t-ZrO2:Pr (P42/nmc) with 12.5% Pr on the cation sublattice and 3.12% charge-compensating V_O on the O sublattice, cell and ions relaxed to zero stress, single Zr28Pr4O62 SQS cell by HSE06 on r2SCAN+rVV10 geometries (remark: not checked against measurements; the polar phase is strongly distorted; 4f levels left out) => HOMO offset relative to the polar orthorhombic Pca2_1 phase, with levels aligned at the anions -0.11 eV, conduction-band-minimum shift from the polar Pca21 phase's value, anion-aligned 0.17 eV
Ga-doped antipolar orthorhombic Pbca Hf0.75Zr0.25O2 with 12.5% Ga on the cation sites and 3.12% charge-compensating O vacancies on the O sites, cell and ions relaxed to zero stress, single Hf21Zr7Ga4O62 SQS cell by HSE06 on r2SCAN+rVV10 geometries (remark: not checked against measurements) => HOMO offset relative to the polar orthorhombic Pca2_1 phase, with levels aligned at the anions 0.02 eV, conduction-band-minimum shift from the polar Pca21 phase's value, anion-aligned -0.05 eV
antipolar orthorhombic (Pbca) HfO2 with Y on 12.5% of the cation sites and Mo on 6.25% of the cation sites, stress-free, one quasi-random Hf26Y4Mo2O64 cell by HSE06 on r2SCAN+rVV10 geometries (remark: not checked against measurements) => HOMO offset relative to the polar orthorhombic Pca2_1 phase, with levels aligned at the anions -0.07 eV, conduction-band-minimum shift from the polar Pca21 phase's value, anion-aligned -0.07 eV
monoclinic ZrO2 of space group P21/c doped with Sc at a 6.25% cation-site fraction and Cl at a 3.12% anion-site fraction, cell and ions relaxed to zero stress, single Zr30Sc2O62Cl2 SQS cell by HSE06 on r2SCAN+rVV10 geometries (remark: not checked against measurements) => HOMO offset relative to the polar orthorhombic Pca2_1 phase, with levels aligned at the anions 0.01 eV, conduction-band-minimum shift from the polar Pca21 phase's value, anion-aligned -0.14 eV
germanium and titanium co-doped ZrO2, antipolar orthorhombic phase (Pbca), at 3.12% and 3.12% of cation sites, respectively, cell and ions relaxed to zero stress, single Zr30GeTiO64 SQS cell by HSE06 on r2SCAN+rVV10 geometries (remark: not checked against measurements) => HOMO offset relative to the polar orthorhombic Pca2_1 phase, with levels aligned at the anions 0.01 eV, conduction-band-minimum shift from the polar Pca21 phase's value, anion-aligned -0.02 eV
S-substituted tetragonal HfO2 (P42/nmc) with S on 3.12% of the anion sites, Hf32O62S2 supercell, zero stress by HSE06 on r2SCAN+rVV10 geometries (remark: not checked against measurements; the tetragonal cell is distorted, and is tetragonal only on average) => HOMO offset relative to the polar orthorhombic Pca2_1 phase, with levels aligned at the anions -0.72 eV, conduction-band-minimum shift from the polar Pca21 phase's value, anion-aligned -0.02 eV
monoclinic HfO2 (P21/c) alloyed with Mg and Nb at 6.25% and 12.5% of the metal sites, respectively, cell and ions relaxed to zero stress, single Hf26Nb4Mg2O64 SQS cell by HSE06 on r2SCAN+rVV10 geometries (remark: not checked against measurements) => HOMO offset relative to the polar orthorhombic Pca2_1 phase, with levels aligned at the anions -0.20 eV, conduction-band-minimum shift from the polar Pca21 phase's value, anion-aligned 0.04 eV
(La,Sc):ZrO2, tetragonal P42/nmc, 6.25% La plus 6.25% Sc cation-site substitution with compensating vacancies on 3.12% of O sites, cell and ions relaxed to zero stress, single Zr28La2Sc2O62 SQS cell by HSE06 on r2SCAN+rVV10 geometries (remark: not checked against measurements; a more distorted form of the stress-free polar phase is lower; the tetragonal cell is distorted, and is tetragonal only on average) => HOMO offset relative to the polar orthorhombic Pca2_1 phase, with levels aligned at the anions -0.17 eV, conduction-band-minimum shift from the polar Pca21 phase's value, anion-aligned 0.39 eV